Simulation summary

At the HISS level, a Re-on-Hf substitution in monoclinic HfO2 (net spin 2 μB at charge -1 and 3 μB at charge -2) (remark: a lower electronic state was found; one charge is never the lowest (negative U); the spin is unsure; the carrier changes its orbital on the way; one vibration describes it poorly; from an extrapolated curve; such barriers missed their lab check, and real ones can be far lower) shows a classical e⁻ capture barrier (CCD curve crossing, q_initial = -1) of 1.09 eV and a ΔE_b for e⁻ capture (Marcus), initial charge state -1 of 0.48 eV.